At the r²SCAN on r²SCAN+rVV10 geometries level, a Cl atom (in CH3ClSi; bonded to Si, and to Ru of the surface) of reacted SiMeCl3 (split into CH3ClSi (on O and Ru) and 2 × Cl (on Ru)) on O(2×2)/Ru(0001) surface with hcp-site O at 1/4 ML coverage (coverage 0.99 per nm²) (remark: other products may be lower) shows a Q_Bader of Cl (ground state) of -0.66 e, a Bader charge on core-ionised Cl, counting the hole's positive charge of -0.06 e and a Bader electron gain ΔN of the adsorbate in response to core ionization (overestimates the transferred charge) of 0.66.
At the r²SCAN on r²SCAN+rVV10 geometries level, a Cl atom (bonded to Zr of the surface) of reacted MoO2Cl2 (split into ClMoO2 (on O and Zr) and Cl (on Zr)) on bare m-ZrO2(001) surface (coverage 0.93 per nm²) (remark: the surface is metastable, as it has a lower form; other products may be lower) shows a Q_Bader of Cl (ground state) of -0.65 e, a Bader charge on core-ionised Cl, counting the hole's positive charge of 0.06 e and a Bader electron gain ΔN of the adsorbate in response to core ionization (overestimates the transferred charge) of 0.26.
At the r2SCAN level, the (Cl_O–Zn_Ga) defect complex in β-gallia (charge 0, on the O site with 3 Ga at 1.84 to 1.94 Å and the Ga site with 4 O at 1.84 to 1.87 Å, atom: Cl with 2 Ga at 2.34 to 2.35 Å, 1 Zn at 2.35 Å and 5 O at 2.87 to 2.90 Å, part of the defect) shows a QTAIM atomic charge of Cl in the ground state of -0.64 e.
At the r²SCAN on r²SCAN+rVV10 geometries level, a Cl atom (in ClGa; bonded to Ga) of reacted GaCl3 (split into ClGa (on Rh) and 2 × Cl (on Rh)) on bare Rh(111) slab (coverage 1.01 per nm²) (remark: other products may be lower; a charge-transfer final state, so the main line may lie higher) shows a Bader charge on core-ionised Cl, counting the hole's positive charge of 0.06 e and a Bader electron gain ΔN of the adsorbate in response to core ionization (overestimates the transferred charge) of 0.81.
At the RPBE level, the Cl_i defect in iron (Im-3m, #229) (ferromagnetic, most stable site, Cl next to 6 Fe) shows a Bader charge on Cl of -0.85 e, a QTAIM atomic basin volume of Cl of 12.4 Å3, a Cl magnetic moment of 0.00 μB and a total magnetic moment change ΔM with respect to the pristine host of -0.1 μB.
According to r2SCAN, the Cl_Mo defect in molybdenum (Im-3m, #229) (108-site supercell) has a Bader charge on Cl of -0.79 e, a shortest chlorine-molybdenum distance of 2.52 Å, a Cl off-site displacement of 0.40 Å, a number of atoms in the first coordination shell around Cl of 5, a relaxation volume of 1.0 Å3 and a minimum eigenvalue of the force-dipole tensor of 1.4 eV.
According to r²SCAN on r²SCAN+rVV10 geometries, a Cl atom (in Cl3Si; bonded to Si; Cl-Si 2.03 Å; one of 4 alike) of the adsorbed product of the step Si2Cl6 → SiCl3* + SiCl3* (SiCl3 = trichlorosilyl) on clean InP(110) surface (coverage 0.68 per nm²) (remark: the product may have lower forms) has a Q_Bader of Cl (ground state) of -0.72 e, a Bader charge on core-ionised Cl, counting the hole's positive charge of 0.02 e, a Bader electron gain ΔN of the adsorbate in response to core ionization (overestimates the transferred charge) of 0.45 and a spread of initial-state Cl 2p3/2 binding-energy shifts over like sites (maximum minus minimum) of 0.57 eV.
At the r²SCAN on r²SCAN+rVV10 geometries level, a Cl atom (in Cl3Si; bonded to Si; one of 3 alike) of the adsorbed product of the step Ge-H* + SiCl4 → Ge-SiCl3* + HCl on (2×1)-reconstructed Ge(100) surface with each dimer atom capped by one H (coverage 0.78 per nm²) (remark: the product may have lower forms) shows a Q_Bader of Cl (ground state) of -0.75 e, a Bader charge on core-ionised Cl, counting the hole's positive charge of -0.02 e and a Bader electron gain ΔN of the adsorbate in response to core ionization (overestimates the transferred charge) of 0.33.